DFT results

crystal, symmetry, functional, minimum optical phonon frequency ω_min at the Γ point (imaginary modes negative) [1/cm]
TaPd7, Fm-3m, PET-MAD-S 1.6 (machine-learned potential), 25.91
ordered AlP0.5As0.5, R-3m, GFN1-xTB (tight binding), 25.06
Cd5ZnS5Te, P3m1, PBEsol, 19.79
CoNiW2P4, P-3m1, SevenNet-0 (machine-learned potential), 65.13
Pd6CuIn2, C2/m, PET-OMat-S (machine-learned potential), 54.86
ordered Cs0.25K0.25Na0.5MgP, I4mm, PET-OMAD-S (machine-learned potential), 56.76
BaScTi2O6, P4/mmm, MACE-MPA-0 (machine-learned potential), -247.0
Al5N3As2, C2, MACE-MPA-0+D3(BJ) (machine-learned potential), 135.1